cubic PoO$_2$ [Fm$\bar{3}$m, #225]; r2SCAN meta-GGA (remark: has imaginary modes); frequency of the most unstable phonon mode: -125 cm^-1; maximum phonon frequency: 550 cm^-1; highest Γ-point LO phonon wavenumber: 519 cm^-1
monoclinic Sr$_2$HfS$_4$ [P2$_1$/m, #11]; r²SCAN+rVV10 (remark: has imaginary modes); frequency of the most unstable phonon mode: -61 cm^-1; maximum phonon frequency: 429 cm^-1; highest Γ-point LO phonon wavenumber: 429 cm^-1